First-principles data

compound, case, method, remark, result
Cu3Se2/3C-SiC(001), -, r²SCAN with HSE06 band edges, this method failed its lab check, electron Schottky barrier -0.23 eV; hole Schottky barrier 2.46 eV
a-Nb0.7Er0.3O2.2 on 4H-SiC, -, r²SCAN with hybrid band edges, a learned potential made the glass; this method failed a lab check: barrier for electrons; 4f levels left out, ΔEc (barrier for electrons) -0.368 eV
hexagonal Zr(0001) on α-Li2O(111), -, r²SCAN+rVV10 with HSE06 band edges, this method failed a lab check: a barrier's change between two metals on one substrate, electron Schottky barrier 2.35 eV; hole Schottky barrier 4.32 eV
Fm-3m Co2MnGa(111) on P-3m1 SnSe2(0001), -, r²SCAN+rVV10 with HSE06 band edges, this method failed a lab check: a barrier's change between two metals on one substrate, electron Schottky barrier 0.22 eV; hole Schottky barrier 1.05 eV
tetragonal V3B2(110) on rhombohedral RbNdS2(10-14), -, r²SCAN+rVV10 with HSE06 band edges, this method failed a lab check: a barrier's change between two metals on one substrate; 4f levels left out, electron Schottky barrier 0.19 eV; hole Schottky barrier 2.89 eV
Bi(0001) on TiO2(110) (brookite structure), -, r²SCAN+rVV10 with HSE06 band edges, -, electron Schottky barrier 0.47 eV
1L-HfS2/VS2, -, r²SCAN+rVV10 with HSE06 band edges, "this method failed a lab check: a barrier's change between two contacts, against spectra", electron Schottky barrier 0.734 eV; hole Schottky barrier 1.319 eV
platinum substitution for nickel at the NiSi(010)/Si(001) interface, 1.69×10¹⁴ per cm², r2SCAN, an idealized interface; this method failed its lab check, n-type SBH 0.49 eV; p-type Schottky barrier height 0.29 eV
a-Y0.9Si0.1O1.55 on 4H-SiC, -, r²SCAN with hybrid band edges, a learned potential made the glass; this method failed a lab check: barrier for electrons, ΔEc (barrier for electrons) 0.667 eV
L12 Ni3Si(100) on defect chalcopyrite ZnAl2Se4(001), -, r²SCAN+rVV10 with HSE06 band edges, this method failed a lab check: a barrier's change between two metals on one substrate, electron Schottky barrier 0.94 eV; hole Schottky barrier 2.29 eV
PtGa2/InGaP2(001), -, r²SCAN with HSE06 band edges, this method failed a lab check: a barrier's change between two contacts on one III–V crystal; this method failed a lab check: a barrier's change between two nitrides or other such compounds on Si or Ge, electron Schottky barrier 1.04 eV; hole Schottky barrier 0.69 eV
C49 ZrSi2(010) on cubic CdTe(110), -, r²SCAN+rVV10 with HSE06 band edges, this method failed a lab check: a barrier's change between two metals on one substrate, electron Schottky barrier 0.20 eV; hole Schottky barrier 1.09 eV